DFT results

PBEsol on r2SCAN+rVV10 geometries gives a vacuum-separated HfO2 (110) slab containing 8 cation layers and constructed from the monoclinic structure (space group P21/c) (1×2 cell, bare) (remark: not checked against measurements) a surface energy γ (mean of both faces) of 1.53 J/m^2, a total energy relative to the bulk m-phase (P21/c) of 451.6 meV per cation and an abs(E_vac(top face) − E_vac(bottom face)) of 0.00 eV.
r2SCAN on r2SCAN+rVV10 geometries predicts that a vacuum-separated Hf0.5Zr0.5O2 (-111) slab containing 2 cation layers and constructed from the monoclinic structure (space group P21/c) (Hf and Zr in alternate planes, with 4 × (O replaced by 2 F) on each face per 44 Å² cell) (remark: not checked against measurements; it may have no barrier to the lower form; only metastable) has a surface energy γ (mean of both faces, relative to the crystal and free HF and H2O at 0 K) of -1.07 J/m^2, an E_rel w.r.t. bulk monoclinic P21/c, HF(g) and H2O(g) at 0 K of -731.4 meV per cation, a reaction energy relative to the bare film per O replaced by 2 F, consuming HF and releasing H2O (negative if favorable) of -1.531 eV and an abs(E_vac(top face) − E_vac(bottom face)) of 0.55 eV.
HSE06 on r2SCAN+rVV10 geometries gives a free-standing (010) film of 6 cation layers cut from polar orthorhombic (Pca21) ZrO2 (polar axis c, at -3% biaxial strain, bare) (remark: not checked against measurements) a surface energy γ (mean of both faces, relative to the equally strained crystal) of 1.74 J/m^2, an energy relative to the unstrained bulk monoclinic (P21/c) phase of 593.2 meV per cation, a ΔE_bulk of the parent crystal at the same strain vs. the strain-free m-phase (P21/c) of 137.8 meV per cation and an abs(E_vac(top face) − E_vac(bottom face)) of 0.05 eV.